Y2Pt2Ni (Immm) by PET-OMat-S (machine-learned potential) -> cell volume per atom 20.0 A^3/atom
Sn3Te5Se (R3) by DFT (LDA) -> cell volume per atom 28.8 A^3/atom
ordered Cs0.5Rb1.5S (P-4m2) by HSEsol -> cell volume per atom 39.0 A^3/atom
SrMg2Bi2 (P-3m1) by r2SCAN+SOC -> cell volume per atom 32.0 A^3/atom
CsKLi2ZrSe4 (P2) by MS1 -> cell volume per atom 31.8 A^3/atom
LuGa2N3 (Imm2) by DFT-r2SCAN -> cell volume per atom 13.0 A^3/atom
HfSn3SSe7 (P3m1), biaxially strained by +1.2% in the (0001) plane by HSE06+D3(BJ) -> cell volume per atom 24.4 A^3/atom
Rh2CuGe (Fm-3m) by HSEsol+SOC -> cell volume per atom 12.6 A^3/atom